Calculated properties

Calculations on a free-standing 2D crystal of Ti2Cl3Br3 with DFT-PBEsol yield an a-axis length of 6.032 Å, a cell parameter along the b axis of 10.63 Å, a mean nearest-neighbour (NN) spacing of 2.433 Å, a thickness between the outermost atoms of 3.056 Å, a minimum first-shell coordination distance d_min of Ti of 2.362 Å and a maximum first-shell bond length around titanium of 2.581 Å.